Simulation summary

Calculations on neutral Li in an interstitial position in CrRbSe2 (R-3m, No. 166) (periodic cell with 28 atoms) with DFT-HSE06 yield a theoretical widest gap in the density of states around EF of 1.222 eV, a theoretical HOMO-LUMO gap of 0.315 eV, a total spin moment per cell of 22 μB and a maximum spin magnetic moment on a single atom of 3.410 μB.
With DFT-r2SCAN, we obtain for a substitutional Zn impurity at the Si site (site 2 of 2) in O2Si (P2_12_12_1, No. 19) (on 1 of 8 sublattice sites) a theoretical widest gap in the density of states around EF of 5.221 eV and a theoretical HOMO-LUMO gap of 0.363 eV. Measurements on undoped O2Si (phase not stated) find a band gap of 9.0 eV (300 K).
Calculations on BiCdClS2 (C2/m, No. 12) with DFT-HSE06 yield a theoretical widest gap in the density of states around EF of 2.606 eV and a theoretical HOMO-LUMO gap of 2.606 eV.
Calculations on a substitutional N impurity at the As site (4-fold site) in AlAs2B4P3 (R3m, No. 160) (on 1 of 14 sublattice sites) with GW (G0W0 from r2SCAN) yield a theoretical widest gap in the density of states around EF of 0.808 eV and a theoretical HOMO-LUMO gap of 0.808 eV.